{"compound": "monoclinic hafnia", "system": "F_i-H_i pair, charge +1, spin 1/2, about C1 symmetry, nucleus: Hf with 7 O at 2.04 to 2.24 Å, 4.25 Å from the atom with the most spin", "method": "PBEsol on HSE06 geometries", "remark": "the isotropic part lacks core polarization", "isotropic hyperfine coupling constant of ¹⁷⁷Hf [MHz]": 9.82, "axial hyperfine constant b of hafnium-177 with A∥ = a + 2b [MHz]": 3.25}
{"compound": "HZO", "space_group": "No. 7", "system": "La_Zr center, polar orthorhombic phase, Hf and Zr in alternate (001) planes, charge +2, spin 3/2, about C1 symmetry, nucleus: Hf with 7 O at 2.02 to 2.32 Å, 5.11 Å from the atom with the most spin", "method": "r2SCAN on HSE06 geometries", "remark": "a lower, rearranged state exists; the ground state is unsure; the defect's images may have set the spin's place; the isotropic part lacks core polarization", "isotropic hyperfine coupling constant of ¹⁷⁷Hf [MHz]": -7.21, "axial hyperfine constant b of hafnium-177 with A∥ = a + 2b [MHz]": -0.32}